Calculated properties

At the DFT-PBEsol level, B substituting for O (3-fold site) in CaPt2AuO6 [C2/m] (1 in 18) shows a substitution energy of 1.24 eV.

At the r2SCAN+D3(BJ) level, the point defect Pb_Sb (3-fold site) in YSb4Te7 [P-3m1, No. 164] (on 1 of 12 sublattice sites) shows a substitution energy of -1.61 eV.

According to DFT-r2SCAN, Cu substituting for Mg (site 2 of 2) in Mg2CdZn3Te6 [P1] (1 in 4) has a substitution energy of 2.45 eV.

According to DFT-r2SCAN, the point defect Si_P in thallous phosphate (Tl3PO4) [P6_3, No. 173] (on 1 of 4 sublattice sites) has a substitution energy of 1.05 eV.

According to DFT-PBEsol, the point defect Se_O (site 2 of 3) in germania (GeO2) [Ama2, No. 40] (on 1 of 24 sublattice sites) has a substitution energy of 2.56 eV.

At the DFT-PBEsol level, the point defect Al_Zn in Ir2Zn2Ga [P4/mbm, No. 127] (on 1 of 12 sublattice sites) shows a substitution energy of -0.83 eV.

According to rev-vdW-DF2, the point defect Mg_Ca in CaTl2O4 [Cmcm, No. 63] (on 1 of 6 sublattice sites) (remark: doubtful: it includes the strain energy of another functional's geometry) has a substitution energy of 1.94 eV.

At the rev-vdW-DF2 level, the point defect Hf_Ti in TiNbCo6 [Fm-3m, No. 225] (on 1 of 4 sublattice sites) (remark: doubtful: it includes the strain energy of another functional's geometry) shows a substitution energy of 0.10 eV.